## amorphous In-Zn-O with In:Zn = 2:1, In atom (with a share of the trapped electrons; neighbours O at 2.13, 2.17, 2.19 and 2.33 Å; nearest metal In at 2.98 Å; 3.35 Å from the defect) at interstitial H (charge -1; as a hydroxyl; nearest metals In at 2.4 Å, In at 2.5 Å, Zn at 2.6 Å, In at 2.7 Å and In at 2.8 Å)
LAK on r2SCAN geometries results
remark: such values missed their lab check, which had only other elements; a learned potential made the glass; it may ionize in a larger cell; metals trap two of the electrons, and in HSE06 such forms are almost never as stable as charge +1; includes a lasting rearrangement of the glass
quadrupole coupling C_Q of ¹¹⁵In: -166 MHz
field-gradient asymmetry η: 0.71

## amorphous In-Ga-O with In:Ga = 2:1, In atom (bonded to 6 O; 2.55 Å from the defect) at interstitial H (charge +1; as a hydroxyl; nearest metals In at 2.5 Å, In at 2.6 Å, In at 2.8 Å, Ga at 2.8 Å and In at 3.1 Å)
DFT-r2SCAN results
remark: such values missed their lab check, which had only other elements; a learned potential made the glass
quadrupole coupling C_Q of ¹¹⁵In: 111 MHz
field-gradient asymmetry η: 0.77

## amorphous In-Ga-O with In:Ga = 3:1, In atom (bonded to 6 O at 2.13 to 2.33 Å) (the higher in coupling of 2 such), defect-free quenched configuration #6
DFT-r2SCAN results
remark: such values missed their lab check, which had only other elements; a learned potential made the glass
quadrupole coupling C_Q of ¹¹⁵In: -104 MHz
field-gradient asymmetry η: 0.45

## amorphous In-Zn oxide (In:Zn = 1:3), In atom (with a share of the trapped electrons; neighbours O at 2.13, 2.20, 2.22 and 2.29 Å; nearest metal In at 2.85 Å; 2.49 Å from the defect) at interstitial H (charge -1; as a hydroxyl; nearest metals Zn at 2.5 Å, In at 2.5 Å, Zn at 2.6 Å, In at 2.7 Å and Zn at 2.7 Å)
LAK on r2SCAN geometries results
remark: such values missed their lab check, which had only other elements; a learned potential made the glass; it may ionize in a larger cell; metals trap two of the electrons, and in HSE06 such forms are almost never as stable as charge +1; the sign means little, as η is near 1
quadrupole coupling C_Q of ¹¹⁵In: -220 MHz
field-gradient asymmetry η: 0.85

## amorphous In-Zn-O with In:Zn = 5:1, In atom (bonded to 5 O at 2.08 to 2.21 Å), defect-free quenched configuration #6
HSE06 on r2SCAN geometries results
remark: such values missed their lab check, which had only other elements; a learned potential made the glass
quadrupole coupling C_Q of ¹¹⁵In: 227 MHz

## amorphous In-Ga-Zn-O (In:Ga:Zn = 4:1:1), In atom (bonded to 5 O; to 6 O without the defect; 2.16 Å from the defect) at an O vacancy holding one H (charge -1; as H on metal; the missing O was bonded to 2 In, 1 Ga and 1 Zn; nearest metals Zn at 2.0 Å, In at 2.2 Å, In at 2.3 Å, Ga at 2.5 Å and Ga at 3.3 Å)
LAK on r2SCAN geometries results
remark: such values missed their lab check, which had only other elements; a learned potential made the glass; it may ionize in a larger cell; metals trap two of the electrons, and in HSE06 such forms are almost never as stable as charge +1
quadrupole coupling C_Q of ¹¹⁵In: -106 MHz

## amorphous In-Ga-Zn-O (In:Ga:Zn = 3:2:1), In atom (bonded to 6 O at 2.16 to 2.29 Å), defect-free quenched configuration #3
DFT-r2SCAN results
remark: such values missed their lab check, which had only other elements; a learned potential made the glass
quadrupole coupling C_Q of ¹¹⁵In: -162 MHz
field-gradient asymmetry η: 0.29

## amorphous In2O3, In atom (bonded to 6 O; 2.74 Å from the defect) at interstitial H (charge -1; as H on metal; nearest metals In at 1.9 Å, In at 2.7 Å, In at 2.9 Å, In at 3.1 Å and In at 3.2 Å)
LAK on r2SCAN geometries results
remark: such values missed their lab check, which had only other elements; a learned potential made the glass; usually not the lowest form at this charge
quadrupole coupling C_Q of ¹¹⁵In: 203 MHz

## amorphous In-Ga-Zn-O (In:Ga:Zn = 3:1:1), In atom (bonded to 5 O at 2.03 to 2.35 Å) (the higher in coupling of 2 such), defect-free quenched configuration #7
DFT-r2SCAN results
remark: such values missed their lab check, which had only other elements; a learned potential made the glass
quadrupole coupling C_Q of ¹¹⁵In: 274 MHz
field-gradient asymmetry η: 0.88

## amorphous In-Ga-O with In:Ga = 1:1, In atom (with a share of the trapped electrons; neighbours O at 2.13 and 2.21 Å; nearest metal Ga at 3.15 Å; 2.82 Å from the defect) at interstitial H (charge -1; as a hydroxyl; nearest metals Ga at 2.4 Å, In at 2.7 Å, In at 2.8 Å, Ga at 3.0 Å and Ga at 3.1 Å)
DFT-r2SCAN results
remark: such values missed their lab check, which had only other elements; a learned potential made the glass; it may ionize in a larger cell; metals trap two of the electrons, and in HSE06 such forms are almost never as stable as charge +1
quadrupole coupling C_Q of ¹¹⁵In: 362 MHz
field-gradient asymmetry η: 0.63

## amorphous In-Ga-Zn-O (In:Ga:Zn = 5:1:3), In atom (bonded to 6 O; 2.56 Å from the defect) at an O vacancy (charge +2; the missing O was bonded to 3 In and 1 Zn; nearest metals Zn at 2.2 Å, In at 2.4 Å, In at 2.5 Å, In at 2.6 Å and In at 3.0 Å)
DFT-r2SCAN results
remark: such values missed their lab check, which had only other elements; a learned potential made the glass
quadrupole coupling C_Q of ¹¹⁵In: 180 MHz
field-gradient asymmetry η: 0.86

## amorphous In-Zn-O with In:Zn = 1:2, In atom (bonded to 4 O; 3.42 Å from the defect) at interstitial H (charge -1; as H on metal; nearest metals Zn at 1.6 Å, In at 2.2 Å, Zn at 2.4 Å, In at 3.1 Å and Zn at 3.1 Å)
DFT-r2SCAN results
remark: such values missed their lab check, which had only other elements; a learned potential made the glass; usually not the lowest form at this charge
quadrupole coupling C_Q of ¹¹⁵In: -174 MHz
field-gradient asymmetry η: 0.58

## amorphous In-Ga-O with In:Ga = 1:2, In atom (bonded to 5 O; to 6 O without the defect; 3.95 Å from the defect) at interstitial H (charge +1; as a hydroxyl; nearest metals Ga at 2.2 Å, Ga at 2.4 Å, Ga at 2.7 Å, Ga at 2.7 Å and Ga at 2.8 Å)
HSE06 on r2SCAN geometries results
remark: such values missed their lab check, which had only other elements; a learned potential made the glass; includes a lasting rearrangement of the glass
quadrupole coupling C_Q of ¹¹⁵In: 295 MHz

## amorphous In-Ga-Zn-O (In:Ga:Zn = 2:3:1), In atom (bonded to 6 O; 2.03 Å from the defect) at an O vacancy with one H 6.0 Å away (charge -1; as H on metal; the missing O was bonded to 1 In and 2 Ga; the metals nearest to the vacant site are In at 2.0 Å, Zn at 2.3 Å, Ga at 2.5 Å, Ga at 3.0 Å and In at 3.1 Å)
LAK on r2SCAN geometries results
remark: such values missed their lab check, which had only other elements; a learned potential made the glass; it may ionize in a larger cell; metals trap two of the electrons, and in HSE06 such forms are almost never as stable as charge +1
quadrupole coupling C_Q of ¹¹⁵In: -210 MHz

## amorphous In-Ga-Zn-O (In:Ga:Zn = 1:2:1), In atom (with a share of the trapped electrons; neighbours O at 2.13, 2.16, 2.16 and 2.58 Å; nearest metal Zn at 2.59 Å; 2.55 Å from the defect) at an O vacancy holding one H (charge -1; as H on metal; the missing O was bonded to 1 In, 1 Ga and 1 Zn; nearest metals Ga at 1.8 Å, Zn at 2.1 Å, In at 2.6 Å, Zn at 3.0 Å and Ga at 3.2 Å)
LAK on r2SCAN geometries results
remark: such values missed their lab check, which had only other elements; a learned potential made the glass; it may ionize in a larger cell; metals trap two of the electrons, and in HSE06 such forms are almost never as stable as charge +1
quadrupole coupling C_Q of ¹¹⁵In: -303 MHz
field-gradient asymmetry η: 0.28

## amorphous In-Ga-Zn-O (In:Ga:Zn = 1:4:1), In atom (with a share of the trapped electrons; neighbours O at 2.05, 2.14, 2.34 and 2.41 Å; nearest metal Ga at 2.78 Å; 1.84 Å from the defect) at an O vacancy (charge 0; the missing O was bonded to 3 In and 1 Ga; nearest metals Ga at 1.6 Å, In at 1.8 Å, In at 2.6 Å, In at 2.7 Å and Ga at 3.2 Å)
DFT-r2SCAN results
remark: such values missed their lab check, which had only other elements; a learned potential made the glass; the sign means little, as η is near 1
quadrupole coupling C_Q of ¹¹⁵In: -169 MHz
field-gradient asymmetry η: 0.90

## amorphous In-Zn oxide (In:Zn = 1:1), In atom (bonded to 5 O at 2.08 to 2.34 Å), defect-free, quenched sample 7
DFT-r2SCAN results
remark: such values missed their lab check, which had only other elements; a learned potential made the glass
quadrupole coupling C_Q of ¹¹⁵In: -176 MHz
field-gradient asymmetry η: 0.39

## amorphous InGaZnO4, In atom (bonded to 5 O; 3.75 Å from the defect) at interstitial H (charge -1; as H on metal; nearest metals In at 1.8 Å, In at 2.2 Å, Zn at 2.4 Å, Ga at 3.1 Å and Ga at 3.3 Å)
LAK on r2SCAN geometries results
remark: such values missed their lab check, which had only other elements; a learned potential made the glass; usually not the lowest form at this charge; includes a lasting rearrangement of the glass
quadrupole coupling C_Q of ¹¹⁵In: 237 MHz